First-principles data

According to HSE06 on r2SCAN geometries, an O atom (bonded to 1 In and 3 Zn; 3.89 Å from the defect) at interstitial H (charge -1; as a hydroxyl; nearest metals Zn at 2.4 Å, Ga at 2.4 Å, Zn at 2.6 Å, Ga at 2.9 Å and Zn at 3.2 Å) in non-crystalline In–Ga–Zn oxide with [In]:[Ga]:[Zn] = 1:3:6 (remark: such values missed their lab check; a learned potential made the glass; it may ionize in a larger cell; metals trap two of the electrons, and in HSE06 such forms are almost never as stable as charge +1) has a ¹⁷O NMR quadrupolar coupling parameter C_Q of -1.82 MHz.